Calculated properties

- Ti₄N₅ [I4/m], Nb as a dilute alloying solute: DFT-r2SCAN solution energy of Nb on the Ti site -2.88 eV, solution energy of Nb on the Ti site at saturation 0.01 eV, volume change per Nb atom substituting for Ti 2.7 Å3